First-principles data

When P₃Sc₄(0001) [R3̄m, No. 166] is calculated with r²SCAN, the work function is 4.03 eV.